{"compound": "Pnma Cr3C2(001) on Fd-3m C(110), fit 2", "method": "r2SCAN+rVV10", "minimum distance across the interface d_min [angstrom]": 1.87}
{"compound": "orthorhombic LaFeO3(100)/orthorhombic LaCrO3(100) stack", "method": "r2SCAN+rVV10 with HSE06 band edges", "valence band offset Ev(film) − Ev(substrate) [eV]": 0.0355, "conduction band offset Ec(film) − Ec(substrate) [eV]": -0.713}
{"compound": "TiGe2 deposited on AlAs(001)", "method": "r²SCAN", "interfacial energy per unit area (γ_int) [J/m²]": 1.03}
{"compound": "Rh(111) on ZnO(11−20) (wurtzite structure)", "method": "r2SCAN+rVV10 with HSE06 band edges", "n-type SBH [eV]": 0.365}
{"compound": "rock-salt MgO(100)/cubic InAs(110)", "method": "r2SCAN+rVV10", "work of separation (WoS) [J/m²]": 0.316, "minimum distance across the interface d_min [angstrom]": 2.97, "interface dipole barrier [eV]": -0.256}
{"compound": "cubic CaF2(111)/fluorite-type HgF2(111) stack", "method": "r2SCAN+rVV10 with HSE06 band edges", "valence band offset Ev(film) − Ev(substrate) [eV]": -0.990, "conduction band offset Ec(film) − Ec(substrate) [eV]": 6.02}
{"compound": "hexagonal Ti(0001)/hexagonal MoSe2(0001), coincidence cell 2", "method": "r2SCAN+rVV10", "minimum distance across the interface d_min [angstrom]": 2.53, "interface dipole barrier [eV]": 0.123}
{"compound": "LiTa6C6F2", "space_group": "Pmma", "method": "r²SCAN", "density [g/cm3]": 11.69, "energy above the convex hull of competing phases [meV per atom]": 70, "atomisation energy per atom [eV per atom]": 7.62, "total density of states (TDOS) at EF [per eV per atom]": 0.19}
{"compound": "Pm-3m KMgF3(110) on P63mc InN(11-20), fit 2", "method": "r2SCAN+rVV10", "work of separation (WoS) [J/m²]": 1.00, "minimum distance across the interface d_min [angstrom]": 2.13, "interface dipole barrier [eV]": -0.310}
{"compound": "rutile IrO2(100)/monoclinic NbSb2(001)", "method": "r2SCAN+rVV10", "work of separation (WoS) [J/m²]": 3.77, "minimum distance across the interface d_min [angstrom]": 1.93, "Φ(film) − Φ(substrate) [eV]": 2.44}
{"compound": "Pt3In2Sn", "space_group": "P6/mmm", "method": "r²SCAN", "magnetization M [Bohr magnetons per atom]": 0.00}
{"compound": "junction between ZnO and CdZnO (Cd fraction 0.25) on a (0001) Cd0.125Zn0.875O substrate", "method": "HSE06 + spin-orbit coupling", "conduction band offset Ec(second layer) − Ec(first layer) [eV]": -0.498, "calculated Eg(first layer) [eV]": 2.48, "calculated Eg(second layer) [eV]": 1.89}